DFT results

## gaseous Al(CH3CH2O)F2
ωB97X-D3(BJ) results
electric dipole moment: 2.44 D

## Ta(NH2)(HI)I4 adsorbed on N-terminated ε-TaN(10-11)
rev-vdW-DF2 results
remark: some starts fell apart, so it may be short-lived
internal Ta-N bond length of the adsorbate: 1.95 Å

## non-crystalline Ga2O3, O atom (neighbours Ga at 1.81 Å (which has 4 O), Ga at 1.91 Å (6 O), Ga at 1.95 Å (5 O)), melt-quench model no. 5, without defects, 1 eV smearing, energy calibration from the experimental ZnO peak position
r2SCAN with a full core hole results
remark: such values missed their lab check; a learned potential made the glass
onset energy of the oxygen K-edge NEXAFS spectrum at the 0.25 Mb level: 532.86 eV
normalized first moment of the O K-edge XAS spectrum over 528–548 eV: 539.25 eV
location of the 1st of 3 maxima in the O K-edge absorption cross-section: 535.0 eV
absorption peak position E_peak at the O K edge (peak 2 of 3): 537.7 eV
O K-edge absorption peak energy (3rd of 3 peaks): 541.6 eV

## one C atom on free-standing graphene with a divacancy whose 4 rim atoms are replaced by N
RPBE-D3(0) on r2SCAN+rVV10 geometries results
remark: r2SCAN+rVV10 missed the one such barrier measured; changing places with one of the sheet's atoms may be far easier; partly strain, at r2SCAN+rVV10's lattice constant
E(TS) − E(sheet) − E(free atom) for passage through the sheet: -5.04 eV
energy relative to an adatom on the pristine sheet, at the transition state for passing through: -3.91 eV